{"formula": "PdRhLiGe", "sg": "#216", "xc": "r²SCAN", "magnetic moment [μB/atom]": 0.00}
{"formula": "HgTl2SiTe4", "sg": "#121", "xc": "r2SCAN+rVV10", "magnetic moment [μB/atom]": 0.00}